First-principles data

compound  symmetry  functional  remark  result
HHoOS  No. 11  DFT (r2SCAN)  4f levels left out  calculated minimum direct band gap 3.52 eV
Br4KRb2Tl  No. 10  hybrid DFT (HSE06)  -  calculated minimum direct band gap 4.65 eV; calculated E_g (with SOC) 4.36 eV; calculated E_g^dir (with SOC) 4.40 eV
SrPtO3  Cmcm  GW (G₀W₀@r²SCAN)  -  calculated minimum direct band gap 2.80 eV; quasiparticle residue at the top of the valence band 0.74; QP renormalization factor Z_CBM 0.76; calculated E_g (with SOC) 2.82 eV; calculated E_g^dir (with SOC) 2.84 eV
CrCsP2S4Se3  No. 5  hybrid DFT (HSE06)  -  calculated minimum direct band gap 2.83 eV